Mn on Si's site in beta-Si3N4 (P63/m) (charge -1, spin 2, about Cs symmetry, nucleus: N with 2 Si at 1.69 to 1.70 Å and 1 Mn at 1.85 Å, 1.85 Å from the atom with the most spin) was studied in r²SCAN on HSE06 geometries, where its ¹⁴N quadrupole coupling constant e²qQ/h equals -2.27 MHz and its net unpaired spin inside the atomic Voronoi polyhedron equals 0.004 electrons.

Within r²SCAN on HSE06 geometries, a nitrogen–gallium divacancy (VN–VGa) in hexagonal GaN (charge +1, spin 1/2, about C1 symmetry, nucleus: N with 3 Ga at 1.85 to 1.87 Å, 3.45 Å from the atom with the most spin, mean of 2 alike) is found to have a ¹⁴N quadrupole coupling constant e²qQ/h of -1.72 MHz and a net unpaired spin inside the atomic Voronoi polyhedron of 0.052 electrons.